compound & system & functional & remark & result \\
\hline
amorphous InGaZnO4 & Zn atom (bonded to 5 O; to 4 O without the defect; 2.70 Å from the defect) at interstitial H (charge -1; as a hydroxyl; nearest metals Zn at 2.4 Å, Ga at 2.4 Å, Zn at 2.7 Å, In at 3.1 Å and In at 3.3 Å) & LAK on r2SCAN geometries & such values missed their lab check; a learned potential made the glass; metals trap two of the electrons, and in HSE06 such forms are almost never as stable as charge +1; includes a lasting rearrangement of the glass & quadrupole coupling C_Q of ⁶⁷Zn -29.3 MHz \\
amorphous mixed oxide of indium, gallium and zinc in the atomic proportions 4:1:1 & Zn atom (bonded to 4 O; to 3 O without the defect; 3.58 Å from the defect) at interstitial H (charge -1; as H on metal; nearest metals In at 1.8 Å, In at 1.9 Å, Zn at 3.1 Å, In at 3.3 Å and Ga at 3.3 Å) & LAK on r2SCAN geometries & such values missed their lab check; a learned potential made the glass; usually not the lowest form at this charge & quadrupole coupling C_Q of ⁶⁷Zn -17.6 MHz \\
amorphous In-Zn oxide (In:Zn = 1:1) & Zn atom (bonded to 4 O; 3.54 Å from the defect) at interstitial H (charge -1; as H on metal; nearest metals In at 1.8 Å, In at 2.0 Å, In at 2.9 Å, In at 2.9 Å and In at 3.0 Å) & LAK on r2SCAN geometries & such values missed their lab check; a learned potential made the glass; usually not the lowest form at this charge; the sign means little, as η is near 1 & quadrupole coupling C_Q of ⁶⁷Zn 14.9 MHz \\
amorphous In-Zn mixed oxide with a molar In-to-Zn ratio of 1:3 & Zn atom (bonded to 4 O; 3.06 Å from the defect) at an O vacancy (charge +2; the missing O was bonded to 1 In and 3 Zn; nearest metals In at 2.1 Å, Zn at 2.3 Å, Zn at 2.7 Å, Zn at 3.1 Å and Zn at 3.2 Å) & r2SCAN meta-GGA & such values missed their lab check; a learned potential made the glass & quadrupole coupling C_Q of ⁶⁷Zn 15.7 MHz; field-gradient asymmetry η 0.73 \\
amorphous Ga-Zn mixed oxide with a molar Ga-to-Zn ratio of 1:1 & Zn atom (bonded to 4 O; 3.98 Å from the defect) at interstitial H (charge -1; as H on metal; nearest metals Zn at 1.7 Å, Zn at 1.9 Å, Ga at 2.4 Å, Ga at 3.2 Å and Zn at 3.3 Å) & HSE06 on r2SCAN geometries & such values missed their lab check; a learned potential made the glass; usually not the lowest form at this charge & quadrupole coupling C_Q of ⁶⁷Zn 5.3 MHz \\
amorphous In-Zn mixed oxide with a molar In-to-Zn ratio of 1:5 & Zn atom (bonded to 4 O; 2.39 Å from the defect) at interstitial H (charge +1; as a hydroxyl; nearest metals Zn at 2.3 Å, Zn at 2.4 Å, Zn at 2.4 Å, Zn at 2.5 Å and Zn at 2.9 Å) & LAK on r2SCAN geometries & such values missed their lab check; a learned potential made the glass; includes a lasting rearrangement of the glass & quadrupole coupling C_Q of ⁶⁷Zn -17.1 MHz \\
amorphous In-Ga-Zn oxide (In:Ga:Zn = 1:1:4) & Zn atom (bonded to 4 O; 3.61 Å from the defect) at interstitial H (charge -1; as H on metal; nearest metals Zn at 1.7 Å, In at 2.0 Å, Zn at 2.4 Å, Zn at 3.1 Å and Ga at 3.3 Å) & r2SCAN meta-GGA & such values missed their lab check; a learned potential made the glass; usually not the lowest form at this charge; the sign means little, as η is near 1 & quadrupole coupling C_Q of ⁶⁷Zn 19.5 MHz; field-gradient asymmetry η 0.92 \\
amorphous Ga-Zn mixed oxide with a molar Ga-to-Zn ratio of 1:2 & Zn atom (bonded to 4 O; 2.12 Å from the defect) at an O vacancy (charge +2; the missing O was bonded to 4 Zn; nearest metals Zn at 2.1 Å, Zn at 2.4 Å, Zn at 2.5 Å, Zn at 2.9 Å and Ga at 3.0 Å) & r2SCAN meta-GGA & such values missed their lab check; a learned potential made the glass; includes a lasting rearrangement of the glass; the sign means little, as η is near 1 & quadrupole coupling C_Q of ⁶⁷Zn 22.8 MHz; field-gradient asymmetry η 0.90 \\
amorphous In-Ga-Zn oxide (In:Ga:Zn = 1:1:2) & Zn atom (bonded to 4 O; 3.82 Å from the defect) at interstitial H (charge -1; as H on metal; nearest metals Zn at 1.7 Å, Zn at 1.7 Å, Zn at 2.7 Å, In at 2.9 Å and Zn at 3.0 Å) & LAK on r2SCAN geometries & such values missed their lab check; a learned potential made the glass; usually not the lowest form at this charge & quadrupole coupling C_Q of ⁶⁷Zn 18.1 MHz \\
amorphous mixed oxide of indium, gallium and zinc in the atomic proportions 3:1:2 & Zn atom (bonded to 4 O; 2.58 Å from the defect) at interstitial H (charge -1; as a hydroxyl; nearest metals Zn at 2.4 Å, Zn at 2.4 Å, Zn at 2.6 Å, In at 2.6 Å and In at 2.7 Å) & r2SCAN meta-GGA & such values missed their lab check; a learned potential made the glass; it may ionize in a larger cell; metals trap two of the electrons, and in HSE06 such forms are almost never as stable as charge +1 & quadrupole coupling C_Q of ⁶⁷Zn 16.8 MHz; field-gradient asymmetry η 0.58 \\
amorphous In-Zn mixed oxide with a molar In-to-Zn ratio of 1:2 & Zn atom (bonded to 3 O; to 4 O without the defect; 2.04 Å from the defect) at an O vacancy (charge 0; the missing O was bonded to 1 In and 3 Zn; nearest metals In at 1.9 Å, Zn at 2.0 Å, Zn at 2.5 Å, Zn at 2.6 Å and Zn at 3.3 Å) & r2SCAN meta-GGA & such values missed their lab check; a learned potential made the glass; the structure isn't a minimum in HSE06; includes a lasting rearrangement of the glass & quadrupole coupling C_Q of ⁶⁷Zn -7.7 MHz; field-gradient asymmetry η 0.74 \\
amorphous In-Ga-Zn oxide (In:Ga:Zn = 2:1:2) & Zn atom (bonded to 4 O at 1.92 to 2.08 Å), defect-free, quenched sample 2 & LAK on r2SCAN geometries & such values missed their lab check; a learned potential made the glass & quadrupole coupling C_Q of ⁶⁷Zn -17.4 MHz \\
amorphous In-Ga-Zn oxide (In:Ga:Zn = 1:3:2) & Zn atom (bonded to 4 O; 3.83 Å from the defect) at an O vacancy (charge 0; the missing O was bonded to 1 In, 1 Ga and 2 Zn; nearest metals Ga at 1.4 Å, Zn at 1.4 Å, In at 2.5 Å, Zn at 2.7 Å and Zn at 3.4 Å) & r2SCAN meta-GGA & such values missed their lab check; a learned potential made the glass & quadrupole coupling C_Q of ⁶⁷Zn 9.1 MHz; field-gradient asymmetry η 0.42 \\
amorphous mixed oxide of indium, gallium and zinc in the atomic proportions 5:1:6 & Zn atom (bonded to 4 O; 3.33 Å from the defect) at interstitial H (charge -1; as H on metal; nearest metals Zn at 1.7 Å, Zn at 1.7 Å, Zn at 1.8 Å, In at 2.9 Å and Zn at 3.3 Å) & LAK on r2SCAN geometries & such values missed their lab check; a learned potential made the glass; usually not the lowest form at this charge; includes a lasting rearrangement of the glass; the sign means little, as η is near 1 & quadrupole coupling C_Q of ⁶⁷Zn 17.5 MHz \\
amorphous In-Ga-Zn oxide (In:Ga:Zn = 1:3:6) & Zn atom (bonded to 4 O at 1.92 to 2.09 Å), defect-free, quenched sample 3 & r2SCAN with semicore states & such values missed their lab check; a learned potential made the glass & quadrupole coupling C_Q of ⁶⁷Zn -24.3 MHz \\
amorphous mixed oxide of indium, gallium and zinc in the atomic proportions 4:2:3 & Zn atom (bonded to 4 O; 2.32 Å from the defect) at interstitial H (charge +1; as a hydroxyl; nearest metals Zn at 2.3 Å, In at 2.6 Å, In at 2.6 Å, Zn at 2.6 Å and In at 3.0 Å) & HSE06 on r2SCAN geometries & such values missed their lab check; a learned potential made the glass; the structure isn't a minimum in HSE06; includes a lasting rearrangement of the glass & quadrupole coupling C_Q of ⁶⁷Zn 27.7 MHz \\
amorphous mixed oxide of indium, gallium and zinc in the atomic proportions 2:1:1 & Zn atom (bonded to 4 O; 3.35 Å from the defect) at an O vacancy holding one H (charge +1; as H on metal; the missing O was bonded to 1 Ga and 2 Zn; nearest metals Ga at 1.9 Å, Zn at 2.0 Å, Zn at 2.8 Å, Zn at 3.0 Å and Zn at 3.3 Å) & r2SCAN meta-GGA & such values missed their lab check; a learned potential made the glass & quadrupole coupling C_Q of ⁶⁷Zn -11.1 MHz; field-gradient asymmetry η 0.59 \\
amorphous mixed oxide of indium, gallium and zinc in the atomic proportions 5:1:3 & Zn atom (bonded to 4 O at 1.88 to 2.27 Å), defect-free quenched configuration #2 & HSE06 on r2SCAN geometries & such values missed their lab check; a learned potential made the glass & quadrupole coupling C_Q of ⁶⁷Zn 42.1 MHz \\
amorphous Ga-Zn mixed oxide with a molar Ga-to-Zn ratio of 5:1 & Zn atom (bonded to 4 O; 2.39 Å from the defect) at interstitial H (charge -1; as a hydroxyl; nearest metals Ga at 2.3 Å, Zn at 2.4 Å, Ga at 2.5 Å, Ga at 2.6 Å and Ga at 2.7 Å) & r2SCAN meta-GGA & such values missed their lab check; a learned potential made the glass; metals trap two of the electrons, and in HSE06 such forms are almost never as stable as charge +1; includes a lasting rearrangement of the glass & quadrupole coupling C_Q of ⁶⁷Zn 21.6 MHz; field-gradient asymmetry η 0.52 \\
amorphous Ga-Zn mixed oxide with a molar Ga-to-Zn ratio of 1:5 & Zn atom (bonded to 4 O at 1.91 to 2.05 Å) (the lower in coupling of 2 such), defect-free quenched configuration #2 & LAK on r2SCAN geometries & such values missed their lab check; a learned potential made the glass & quadrupole coupling C_Q of ⁶⁷Zn -18.7 MHz \\
amorphous Ga-Zn mixed oxide with a molar Ga-to-Zn ratio of 2:1 & Zn atom (bonded to 4 O at 1.91 to 2.12 Å), defect-free quenched configuration #1 & r2SCAN meta-GGA & such values missed their lab check; a learned potential made the glass & quadrupole coupling C_Q of ⁶⁷Zn 24.3 MHz; field-gradient asymmetry η 0.71 \\
amorphous mixed oxide of indium, gallium and zinc in the atomic proportions 2:2:1 & Zn atom (bonded to 4 O; 3.74 Å from the defect) at interstitial H (charge -1; as a hydroxyl; nearest metals Zn at 2.5 Å, Ga at 2.5 Å, In at 2.8 Å, Zn at 2.8 Å and In at 3.0 Å) & LAK on r2SCAN geometries & such values missed their lab check; a learned potential made the glass; metals trap two of the electrons, and in HSE06 such forms are almost never as stable as charge +1 & quadrupole coupling C_Q of ⁶⁷Zn -16.5 MHz \\